First-principles data

Ni2Al3 (P-3m1), off-center F on Al's site, the 2d Al site by GGA-PBEsol (remark: not checked against measurements) → formation energy relative to that of F's most stable site (extreme Ni-rich limit, where a native defect costs no energy) 1.92 eV, formation energy relative to that of F's most stable site (extreme Al-rich limit, where a native defect costs no energy) 3.45 eV, formation energy relative to that of F's most stable site (chemical potentials midway between their two extremes) 2.69 eV